Within r2SCAN+D3, a-Ge19Sb8Te8.8S64.2 (at.%) (remark: a learned potential made the glass) is found to have a formation energy per atom of -0.187 eV/atom.
Within r2SCAN with HSE06's shift, a-(HfO2)0.93(Lu2O3)0.07 (remark: a learned potential made the glass) is found to have a theoretical E_g (Tauc) of 5.44 eV and a real part of the refractive index at 633 nm of 2.083.